[RPBE on rescaled r²SCAN geometries] MoP (P-6m2), interstitial C, under 1 bar each of CH4 and H2, if no compound forms (remark: not checked against measurements): log10 of the equilibrium concentration of dissolved C in atoms per host atom at 100 °C = -59.1, log10 of the equilibrium concentration of dissolved C in atoms per host atom at 400 °C = -30.5, log10 of the equilibrium concentration of dissolved C in atoms per host atom at 800 °C = -16.9